Relaxed structures from a DFT study of Mo(C6H6) adsorbed on Mo(110) precovered with 10.7 O per nm²

They can include metastable forms and reference structures, such as a clean host or a free molecule. Learned potentials proposed many of the starting structures, and made any amorphous part.

A slab (C6H6Mo65O12), relaxed in rev-vdW-DF2 with the first 32 atoms held:
89
Lattice="10.9074 0 0 -3.6358 10.2836 0 0 0 25" pbc="T T F"
Mo 0 0 6
Mo 2.727 0 6
Mo 5.454 0 6
Mo 8.181 0 6
Mo -0.909 2.571 6
Mo 1.818 2.571 6
Mo 4.545 2.571 6
Mo 7.272 2.571 6
Mo -1.818 5.142 6
Mo 0.909 5.142 6
Mo 3.636 5.142 6
Mo 6.363 5.142 6
Mo -2.727 7.713 6
Mo 0 7.713 6
Mo 2.727 7.713 6
Mo 5.454 7.713 6
Mo 0.909 1.285 8.226
Mo 3.636 1.285 8.226
Mo 6.363 1.285 8.226
Mo 9.089 1.285 8.226
Mo 0 3.856 8.226
Mo 2.727 3.856 8.226
Mo 5.454 3.856 8.226
Mo 8.181 3.856 8.226
Mo -0.909 6.427 8.226
Mo 1.818 6.427 8.226
Mo 4.545 6.427 8.226
Mo 7.272 6.427 8.226
Mo -1.818 8.998 8.226
Mo 0.909 8.998 8.226
Mo 3.636 8.998 8.226
Mo 6.363 8.998 8.226
Mo 7.262 2.577 10.436
Mo 3.629 5.147 10.438
Mo -1.82 5.173 10.419
Mo 1.787 10.274 10.419
Mo 2.67 0.032 10.514
Mo 8.171 0.01 10.476
Mo 10.861 0.033 10.512
Mo 1.793 2.572 10.455
Mo 4.538 2.568 10.451
Mo 9.985 2.577 10.476
Mo 6.363 5.148 10.451
Mo 0.899 5.157 10.465
Mo -0.043 7.742 10.489
Mo 2.709 7.717 10.465
Mo 5.444 7.736 10.455
Mo 8.131 7.755 10.514
Mo 6.24 1.181 12.622
Mo -0.018 4.007 12.624
Mo 8.238 4.006 12.624
Mo 3.488 8.964 12.623
Mo 3.52 1.338 12.688
Mo 2.712 3.934 12.668
Mo 5.428 3.874 12.676
Mo 4.467 6.415 12.669
Mo 1.72 6.496 12.725
Mo 7.184 6.518 12.686
Mo -1.001 6.557 12.713
Mo 0.755 9.042 12.714
Mo 8.947 1.387 12.76
Mo -2.014 9.134 12.816
Mo 0.749 1.429 12.891
Mo 6.173 9.104 12.897
O 2.353 2.368 13.887
O 1.379 4.834 13.875
O 4.124 4.796 13.879
O -1.296 4.862 13.89
O 5.825 7.275 13.887
O 0.404 7.427 13.932
O 3.174 7.372 13.875
O -2.331 7.452 13.919
O 2.255 9.884 13.89
O -0.534 9.995 13.919
O 5.216 2.242 14.113
O 6.895 4.614 14.116
Mo 7.074 2.708 14.56
C -0.629 1.983 14.94
C 5.181 10.237 14.942
C 8.919 1.421 14.967
C 0.504 1.142 15.145
C -3.273 10.01 15.09
H -0.53 3.038 15.212
C 6.336 9.428 15.153
H 4.211 9.809 15.211
H -2.426 9.4 15.413
H 1.416 1.569 15.554
H 6.219 8.429 15.563
H 8.283 1.882 15.856
